{"formula": "gaseous ScCl2(NMe2)", "case": "name: dichloro(dimethylamido)scandium", "xc": "G0W0@ωB97X-D3(BJ)//ωB97X-D3(BJ)", "remark": "not checked against measurements", "electron binding energy of occupied level 13, numbered downward from the highest with degenerate levels taken together [eV]": 20.4, "electron binding energy of occupied level 14, numbered downward from the highest with degenerate levels taken together [eV]": 23.3, "electron binding energy of occupied level 15, numbered downward from the highest with degenerate levels taken together [eV]": 23.8, "electron binding energy of occupied level 16, numbered downward from the highest with degenerate levels taken together [eV]": 27.6, "electron binding energy of occupied level 17, numbered downward from the highest with degenerate levels taken together [eV]": 39.5}
{"formula": "the reaction Mo(CO)6(g) + 3 H2O(g) → Mo(s) + 3 CO2(g) + 3 CO(g) + 3 H2(g)", "xc": "optB88-vdW//rev-vdW-DF2", "remark": "this method missed its lab check, putting depositions too far uphill", "electronic reaction energy ΔE_r [eV]": 2.78, "Gibbs reaction energy at 200 °C, all gases at 1 bar each [eV]": -0.74, "Gibbs reaction energy at 300 °C, all gases at 1 bar each [eV]": -1.33, "Gibbs reaction energy at 400 °C, all gases at 1 bar each [eV]": -1.93}